monoclinic Si2GeO6 (C2) / rigid-ion Morse (force field) / energy of mixing from SiO2 and GeO2 in the P3121 structure 7.774 meV/atom